According to r2SCAN+rVV10, tin disulfide [P63/mmc] has a magnetic moment of 0.00 μB per atom.

According to r2SCAN, the barium chromium beryllium phosphide BaCrBeP2 [I-4m2] has a magnetic moment of 0.00 μB per atom.

According to r2SCAN+rVV10, barium disilicide [P6/mmm] has a magnetic moment of 0.00 μB per atom.

According to r2SCAN, RaRh2 intermetallic [P4332] has a magnetic moment of 0.00 μB per atom.

According to r2SCAN, CsAg3S2 [C2/m] has a magnetic moment of 0.00 μB per atom.

According to r2SCAN, zinc-blende beryllium selenide has a magnetic moment of 0.00 μB per atom.

According to PBE, zirconium monotelluride [P4/nmm] has a magnetic moment of 0.00 μB per atom.

According to PBE0, CsCaZrF7 [Cmcm] has a magnetic moment of 0.00 μB per atom.

At the r2SCAN+rVV10 level, NaBiTeO6 [P312] shows a magnetic moment of 0.00 μB per atom.

At the r2SCAN level, the calcium gold sulfide CaAu2S2 [I41/amd] shows a magnetic moment of 0.00 μB per atom.

At the r2SCAN+rVV10 level, rhodium oxyhydroxide [R-3m] shows a magnetic moment of 0.00 μB per atom.

According to r2SCAN, the lead platinum titanium oxide Pb4PtTi3O12 [R3c] has a magnetic moment of 0.00 μB per atom.

According to PBE, LaIr2Ga2 intermetallic [P4/nmm] has a magnetic moment of 0.00 μB per atom.

According to r2SCAN+rVV10, the potassium silver zirconium telluride K2Ag2ZrTe4 [C222] has a magnetic moment of 0.00 μB per atom.

According to r2SCAN, yttrium fluorosulfide [P63/mmc] has a magnetic moment of 0.00 μB per atom.

According to r2SCAN, the lanthanum molybdenum boride LaMo3B3 [Pm-3n] has a magnetic moment of 0.00 μB per atom.

According to r2SCAN, β-platinum dioxide [Pnnm] has a magnetic moment of 0.00 μB per atom.

At the optB86b-vdW level, ordered Ga0.5Al1.5PSe [R3m] shows a magnetic moment of 0.00 μB per atom.

At the r2SCAN+rVV10 level, NaHf3Pd5 intermetallic [I4mm] shows a magnetic moment of 0.00 μB per atom.

According to r2SCAN, KSiBO4 [P63] has a magnetic moment of 0.00 μB per atom.

At the r2SCAN+rVV10 level, rubidium cadmium chloride [Pnma] shows a magnetic moment of 0.00 μB per atom.

According to r2SCAN+rVV10, RbKZrO3 [C2/c] has a magnetic moment of 0.00 μB per atom.

At the PBE level, C40 TaSi2 [P6222] shows a magnetic moment of 0.00 μB per atom.

According to HSE06+D3, the calcium lead mercury chloride CaPbHg6Cl18 [C2] has a magnetic moment of 0.00 μB per atom.